{"formula": "B7GaIn2N10", "sg": "P1", "xc": "PBEsol", "remark": "doubtful: it relaxed to a cell whose proportions differ from the given one's by over 8%", "energy relative to the composition-weighted average of InGa4N5 and InB4N5 in their Cm forms [meV/atom]": 55.15, "directionally averaged hole effective mass (harmonic mean) [m_e]": 1.184}
{"formula": "BGa7In2N10", "sg": "P1", "xc": "MS0", "remark": "doubtful: it includes the strain energy of another functional's geometry", "energy relative to the composition-weighted average of InGa4N5 and InB4N5 in their Cm forms [meV/atom]": 49.83}